Calculated properties

Task: estimate the SG4 result for WTaMoRu5 (space group Cm).
Answer: V/N 14.4 Å³ per atom

Q: What does PBEsol give for a Sn-for-Al substitution (next to 4 As) in Ga5Al2As6Sb (space group R3m) (1 out of 6) (remark: doubtful: it relaxed to a cell whose proportions differ from the given one's by over 8%)?
A: The ΔE_sub is 1.40 eV.

Task: estimate the PBEsol result for Sn substituting for In in Mg2La3In (space group C2/m) (1 in 4).
Answer: D(E) averaged from about 0.4 eV below to about 0.4 eV above EF 0.933 states/eV per atom

Task: estimate the HSE06 result for an Y-for-Yb substitution in YbPdCu4 (space group F-43m) (1 out of 4).
Answer: D(E) averaged from about 0.4 eV below to about 0.4 eV above EF 0.305 states/eV per atom

Task: estimate the HSE06 result for a Zr-for-Ag substitution (5-fold site) in Ag6SiSO8 (space group I41/amd) (1 out of 12).
Answer: calculated HOMO-LUMO gap 0.000 eV

Task: estimate the HSE06 result for the (010) facet of TaVWSi6 (space group Fmm2) (film thickness 11.9 Å) (remark: doubtful: it includes the strain energy of another functional's geometry).
Answer: surface formation energy 2.32 J m-2

Q: What does r²SCAN give for In2Ta2CO7 (space group P1) (far pair)?
A: The cell length a is 7.129 Å, the b-axis lattice constant is 7.200 Å, the c is 7.709 Å and the minimum C–C separation is 3.372 Å.

Q: What does r2SCAN+rVV10 give for the (010) facet of La5CoAu2 (space group Pbam) (film thickness 12.4 Å)?
A: The D(E) averaged from about 0.2 eV below to about 0.2 eV above EF is 0.941 states/eV per atom.

Task: estimate the MVS result for a neutral Ti-on-Mn antisite in Ti3MnRh2 (space group P4/mmm) (24-atom cell).
Answer: D(E) averaged from about 0.4 eV below to about 0.4 eV above EF 0.806 states/eV per atom

Task: estimate the HSE06 result for Ge7Si3 (space group I-4m2).
Answer: calculated largest energy gap near the Fermi level 0.946 eV and calculated HOMO-LUMO gap 0.946 eV

Task: estimate the r²SCAN result for MgBeSn2As4 (space group I-4).
Answer: V/N 24.8 Å³ per atom

Task: estimate the HSE06 result for a Hf-for-Y substitution in Y2CoS2Te2O14 (space group P-1) (1 out of 4) (remark: doubtful: it includes the strain energy of another functional's geometry).
Answer: ΔE_sub 2.52 eV

Task: estimate the GAM result for HfTi5Ni4Zn2 (space group I4/mmm).
Answer: D(E) averaged from about 0.4 eV below to about 0.4 eV above EF 1.162 states/eV per atom

Q: What does PBEsol give for pyrochlore Sc2Si2O7 (space group Fd-3m)?
A: The median ħω of optical transitions is 8.906 eV.

Q: What does PBEsol give for RhPtNi2 (space group P4mm)?
A: The cell length a is 2.666 Å, the c is 6.984 Å, the theoretical density is 13.90 g cm⁻³, the average nearest-neighbor distance ⟨dNN⟩ is 2.498 Å and the smallest interatomic separation is 2.432 Å.

Task: estimate the HISS result for the (101) facet of Ti3Ru2Pt (space group P4/mmm) (film thickness 11.7 Å).
Answer: D(E) averaged from about 0.2 eV below to about 0.2 eV above EF 0.509 states/eV per atom

Q: What does optB88-vdW give for CaPtAuAl2 (space group P4/nmm) (remark: doubtful: it includes the strain energy of another functional's geometry)?
A: The E_f is -0.91 eV per atom.

Task: estimate the HSE06 result for a Sb-for-B substitution in Mg3BN3 (space group P63/mmc) (1 out of 6) (remark: doubtful: it includes the strain energy of another functional's geometry).
Answer: ΔE_sub 5.14 eV

Task: estimate the r2SCAN+D3(BJ) result for a neutral Hf vacancy (next to 6 Te) in Hf2TaSe3Te3 (space group P3m1) (simulation box of 36 atoms).
Answer: mean radial displacement of the defect's first coordination shell (positive outward) -0.059 Å and maximum atomic displacement in the host lattice 0.062 Å

Q: What does PBEsol give for RuCo2Cu2Al5 (space group Amm2)?
A: The bulk modulus is 171 GPa.

Task: estimate the HSE06 result for a Hg-for-B substitution in wurtzite BP (1 out of 36).
Answer: calculated largest energy gap near the Fermi level 1.067 eV and calculated HOMO-LUMO gap 0.000 eV
Measurements on undoped BP (adamantine, F-43m) find a band gap of 2.0 eV (300 K).

Task: estimate the LDA result for Ni2Fe2Co3 (space group Cm).
Answer: D(E) averaged from about 0.4 eV below to about 0.4 eV above EF 1.459 states/eV per atom, spin polarization near the Fermi level -19.17 % and largest on-site spin moment 2.162 Bohr magnetons

Task: estimate the r²SCAN result for a Sn-for-Al substitution (site 1 of 3) in RuCu4Al10 (space group I4/mmm) (1 out of 20).
Answer: D(E) averaged from about 0.4 eV below to about 0.4 eV above EF 0.348 states/eV per atom

Task: estimate the MACE-MPA-0 (machine-learned potential) result for CaCu2GaGe (space group Imm2).
Answer: bulk modulus 69 GPa

Q: What does HSE06 give for the (110) surface of HfZr5In4 (space group P4/mmm) (8.8 Å film)?
A: The D(E) averaged from about 0.2 eV below to about 0.2 eV above EF is 0.879 states/eV per atom.

Task: estimate the r²SCAN result for a neutral N vacancy (site 3 of 3) in In3AlN3As (space group P3m1) (simulation box of 32 atoms).
Answer: D(E) averaged from about 0.4 eV below to about 0.4 eV above EF 0.123 states/eV per atom

Task: estimate the WC result for the (100) facet of CdHg2S3 (space group I-4m2) (film thickness 8.3 Å) (remark: doubtful: it includes the strain energy of another functional's geometry).
Answer: surface formation energy 0.28 J m-2

Q: What does HSE06 give for Zr15C10N2O3 (space group P-1) (large pair separation) (remark: doubtful: it includes the strain energy of another functional's geometry)?
A: The binding energy Eb of the defect pair (negative for attraction) is -0.054 eV.

Task: estimate the LDA result for Zr6RhSn (space group Pm-3).
Answer: D(E) averaged from about 0.4 eV below to about 0.4 eV above EF 1.156 states/eV per atom

Q: What does MACE-MPA-0+D3(BJ) (machine-learned potential) give for a Cl-for-Te substitution (site 3 of 3) in alpha-GaTe (1 out of 18)?
A: The ΔE_sub is -0.62 eV.

Task: estimate the r²SCAN result for the (110) surface of half-Heusler MgCuSb (space group F-43m) (8.7 Å film).
Answer: surface formation energy 0.82 J m-2

Task: estimate the r²SCAN result for the (100) facet of NbWMo4 (space group Cmm2) (film thickness 7.9 Å).
Answer: vacuum work function 3.94 eV